According to r2SCAN, the Mg_Zn–Vac_O pair in InGaZnO4 (IGZO) in P2/m, no. 10 (with its cations ordered, on the O site with 3 In + 1 Zn neighbours at a mean 2.12 Å, net spin 0 μB at charge +2 and 1 μB at charge +1) (remark: one charge is never the lowest (negative U); the pair isn't bound at some charges; from an extrapolated curve; such barriers missed their lab check, and real ones can be far lower) has a classical activation energy for electron capture at charge +2, from the CC diagram of 0.13 eV, a Marcus barrier for conduction-band electron capture by the +2 charge state of 0.14 eV and a non-radiative hole-capture barrier by Marcus theory, starting from charge state +1 of 0.16 eV.